With GFN1-xTB (tight binding), we obtain for GeSi₂N₄ [No. 11] a hole effective mass (harmonic mean over directions) of 2.095 m_e. With DFT-PBE, we obtain for Al5P3As2 [I-4m2] a hole effective mass (harmonic mean over directions) of 0.298 m_e, a Voigt–Reuss–Hill shear modulus of 44.11 GPa, an E_VRH of 111.0 GPa, a C11 of 144.0 GPa and a C12 of 29.56 GPa. With DFT-PBE, we obtain for VCu₃Se₂S₂ [No. 35] ((010)-plane biaxial strain: +2.4%, cell clamped out of plane) a hole effective mass (harmonic mean over directions) of 0.690 m_e, a strain energy per atom of 6.147 meV per atom and an average in-plane stress (σxx + σyy)/2 (tensile > 0) of 1.983 GPa. With DFT-PBE, we obtain for CdSr₂P₂ [No. 72] a hole effective mass (harmonic mean over directions) of 0.388 m_e. Calculations on MgSnCdO₃ [No. 99] with PBE+D3(BJ) yield a hole effective mass (harmonic mean over directions) of 0.674 m_e. Calculations on ZnHgCd₄S₆ [No. 8] (under 3 GPa pressure) with DFT-PBE yield a hole effective mass (harmonic mean over directions) of 0.270 m_e. With DFT-PBE, we obtain for a 2D slab of YCl₃ (biaxial in-plane strain ε = +0.75%) (remark: doubtful) a hole effective mass (harmonic mean over directions) of 1.615 m_e. Calculations on Zn₈S₃Se₃Te₂ [No. 156] with PBE+D3 yield a hole effective mass (harmonic mean over directions) of 0.309 m_e. Calculations on 27R-SiC [No. 160] ((0001) biaxial strain, ε = -2.4%) with DFT-PBEsol yield a hole effective mass (harmonic mean over directions) of 0.739 m_e, a strain energy per atom of 23.56 meV per atom and an average in-plane stress (σxx + σyy)/2 (tensile > 0) of -15.81 GPa. When unstrained SiC (α, hexagonal, P63mc) is measured, the hole mass is 1 m_e. With DFT-PBE, we obtain for hexagonal MgCsCl₃ ((0001) biaxial strain, ε = +0.5%) a hole effective mass (harmonic mean over directions) of 2.394 m_e, a strain energy per atom of 0.017 meV per atom and an average in-plane stress (σxx + σyy)/2 (tensile > 0) of 0.146 GPa. Calculations on Tl4Ga4SSe7 [P3m1] with r2SCAN+D3(BJ) yield a hole effective mass (harmonic mean over directions) of 0.301 m_e. With DFT-PBE, we obtain for beta-Ge3N4 [P63/m] (+2.4% uniaxial strain along [0001]) a hole effective mass (harmonic mean over directions) of 1.431 m_e, a strain energy per atom of 7.543 meV per atom and a σ (uniaxial, tension positive) of 7.915 GPa. With DFT-r2SCAN, we obtain for ZnSiCS [No. 156] a hole effective mass (harmonic mean over directions) of 0.565 m_e. Calculations on Hf₂N₂S [No. 194] ((0001) biaxial strain, ε = -4.5%) with r2SCAN+rVV10 yield a hole effective mass (harmonic mean over directions) of 0.427 m_e. Calculations on pyrophanite (TiMnO₃) with AM05 yield a hole effective mass (harmonic mean over directions) of 2.274 m_e and a maximum atom-resolved spin moment of 4.178 μB. Experiment gives it an ordered moment of 4.55 μB (I, for Mn, neutron diffraction). Calculations on SnTi₂Pb₃O₉ [No. 8] ((001) biaxial strain, ε = -0.75%) with DFT-PBE yield a hole effective mass (harmonic mean over directions) of 0.657 m_e, a strain energy per atom of 1.024 meV per atom and an average in-plane stress (σxx + σyy)/2 (tensile > 0) of -1.234 GPa. Calculations on a 2D slab of CaH₄ZnO₄ (biaxial in-plane strain ε = +1%) with GLLB-SC (remark: doubtful) yield a hole effective mass (harmonic mean over directions) of 1.535 m_e. With PBE+D3(BJ), we obtain for W₄Se₅Te₃ [No. 156] a hole effective mass (harmonic mean over directions) of 1.104 m_e. Calculations on KBC7 [Amm2] with DFT-PBEsol (remark: doubtful) yield a hole effective mass (harmonic mean over directions) of 0.108 m_e. Calculations on Na2SbNbO6 [P4/mmm] with DFT-PBE yield a hole effective mass (harmonic mean over directions) of 1.570 m_e. Calculations on Zr₃Si₃N₈ [No. 146] with DFT (LDA) yield a hole effective mass (harmonic mean over directions) of 1.761 m_e. Calculations on Al₃In₂Y₃N₈ [No. 8] with DFT-PBEsol (remark: doubtful) yield a hole effective mass (harmonic mean over directions) of 0.729 m_e. With DFT-PBE, we obtain for Mg₄NaRb₃F₁₂ [No. 229] ((111) biaxial strain, ε = +0.75%) (remark: doubtful) a hole effective mass (harmonic mean over directions) of 2.705 m_e. Calculations on Al4As3Sb [R3m] with DFT-r2SCAN yield a hole effective mass (harmonic mean over directions) of 0.277 m_e. Calculations on CuPt-ordered AlGaAs₂ [No. 160] (uniaxial ε_[0001] = +1.5%, ε⊥ = 0) with DFT-PBE yield a hole effective mass (harmonic mean over directions) of 0.110 m_e, a strain energy per atom of 2.150 meV per atom and a σ (uniaxial, tension positive) of 1.926 GPa. With DFT-PBEsol, we obtain for GeSiO₄ [No. 65] (uniaxially strained by +1.6% along [100]) a hole effective mass (harmonic mean over directions) of 1.290 m_e, a strain energy per atom of 2.988 meV per atom and a σ (uniaxial, tension positive) of 7.335 GPa. Calculations on Al₂PAs [No. 160] with DFT-r2SCAN yield a hole effective mass (harmonic mean over directions) of 0.307 m_e. With DFT-PBE, we obtain for Ba3AsPO8 [R3m] (+1.5% uniaxial strain along [0001]) a hole effective mass (harmonic mean over directions) of 2.852 m_e, a strain energy per atom of 0.952 meV per atom and a σ (uniaxial, tension positive) of 1.442 GPa. Calculations on Al₄InP₅ [No. 160] (uniaxially strained by -3% along [0001]) with DFT-PBE yield a hole effective mass (harmonic mean over directions) of 0.389 m_e, a strain energy per atom of 8.584 meV per atom and a σ (uniaxial, tension positive) of -4.140 GPa. With revPBE, we obtain for HfGeO₄ [No. 115] (remark: doubtful) a hole effective mass (harmonic mean over directions) of 1.676 m_e. Calculations on SnTiBa₂O₆ [No. 38] (uniaxially strained by +0.8% along [001]) with PBEsol+U (remark: doubtful) yield a hole effective mass (harmonic mean over directions) of 1.093 m_e. With PW91, we obtain for Hf₂InLiO₆ [No. 25] (remark: doubtful) a hole effective mass (harmonic mean over directions) of 2.027 m_e.